Formula  Symmetry  Case  Theory  Remark  Result
ZnAg2Mg  Fm-3m  -  DFT (PBEsol)  not checked against measurements  ballistic conductance per area (across the (001) plane) 0.865 ×10¹⁵ S/m²; ballistic conductance per area (across the (110) plane) 0.848 ×10¹⁵ S/m²; ballistic conductance per area (across the (111) plane) 0.886 ×10¹⁵ S/m²; ballistic conductance per area (mean over all planes) 0.865 ×10¹⁵ S/m²
free pair of neutral vanadium and niobium atoms  -  lowest-energy state found, separate α and β spatial orbitals  scalar-relativistic r2SCAN  -  net number of unpaired spins (1.2 Å apart) 0.00; net number of unpaired spins (1.3 Å apart) 0.00; net number of unpaired spins (1.4 Å apart) 0.00; net number of unpaired spins (1.5 Å apart) 2; net number of unpaired spins (1.6 Å apart) 2
proton bound to O at the 180° domain wall on (11-20) in R3c LiNbO3  -  Y wall, defect charged +1, at (0.625, 0.875, 0.25) of the rhombohedral cell of the unpolarized parent, 82 Å² of wall for each defect  PBEsol on r2SCAN+rVV10 geometries  not checked against measurements; uncorrected for its images' field, which can attract the wall  barrier for the wall to step through the defect (easier direction) 0.190 eV; barrier for the wall to step through the defect (harder direction) 0.218 eV; highest overall climb for the wall to pass the defect (easier direction) 0.474 eV; highest overall climb for the wall to pass the defect (harder direction) 0.491 eV
gas-phase dissociative ionization e⁻ + Mo(EtCp)(CO) → Mo(EtCp) + CO⁺ + 2 e⁻  -  -  B2GP-PLYP-D3(BJ)//ωB97X-D3(BJ)  not checked against measurements; spin-contaminated  thermochemical threshold energy at 0 K 16.66 eV
bare a-InGaZnO4  -  C atom (bonded to 2 H, C and S) of intact adsorbed EtSH, adsorbed at a surface density of 0.86 × 10¹⁴ per cm²  HSE06 ΔSCF on r2SCAN+rVV10 geometries  its lab check passed, but had no case like this; one small patch, and a learned potential made the glass; at best metastable, as a reacted form is lower  core-level C 1s binding energy (from the vacuum level of the adsorbate-free surface, calibrated to one measured line) 291.41 eV
COS adsorbed on bare anatase TiO2(101)  -  coverage 0.86 per nm², intact  RPBE-D3//r2SCAN+rVV10  not checked against measurements  adsorption energy (negative if bound) -0.31 eV
dimerized Si(100) (2×1) fully covered by OH/H pairs, one per dimer, with the OH groups in line along one side of the row  -  reacted ClF3 (split into Cl (on Si) and 3 × F (on Si)), adsorbed at a surface density of 0.85 × 10¹⁴ per cm²  r2SCAN on r2SCAN+rVV10 geometries  other products may be lower  shift of the vacuum level by the adsorbate (relative to the adsorbate-free surface) 0.56 eV
clean (0001) surface of ruthenium  -  reaction Ru(tmm)(CO)3 → Ru(tmm)(CO)2* + CO* (Ru(tmm)(CO)3 = tricarbonyl(trimethylenemethane)ruthenium) at a full inhibitor layer of isopropanol (bound by iPrOH → C3H7O* + ½ H2; 3.8 per nm²), less one molecule per cell,, at a gas pressure of 10 Pa, in a 1.57 nm² simulation cell  transition-state theory on rev-vdW-DF2//r2SCAN+rVV10  not checked against measurements; an unconfirmed saddle; the inhibitors move aside, over an unknown barrier; the product can fall back, so it assumes a further step that takes 1 s; with estimated vibrations  log10 of the net rate per site in s⁻¹, ignoring competing reactions (150 °C) 0.5; log10 of the net rate per site in s⁻¹, ignoring competing reactions (250 °C) 0.4; log10 of the net rate per site in s⁻¹, ignoring competing reactions (350 °C) 0.4